Simulation summary

| crystal | symmetry | case | theory | result |
|---|---|---|---|---|
| LiMg3Ag4 | Im-3m | - | DFT (PBE) | heat of formation -0.2 eV atom⁻¹ |
| Sb3In2GaSe6Te3 | - | sheet | SevenNet-l3i5+D3(BJ) (machine-learned potential) | heat of formation -0.3 eV atom⁻¹ |
| rhombohedral indium fluoride (InF3) | R-3c | Zn-on-In substitution, 1 in 8 | DFT (r2SCAN) | total spin magnetic moment of the cell 1 μ_B; highest spin moment of any atom 0.233 μ_B |
| rhombohedral SbNbN2Cl2 | R3m | sheet, 1 layer | PBE+D3(BJ) | heat of formation -0.6 eV atom⁻¹ |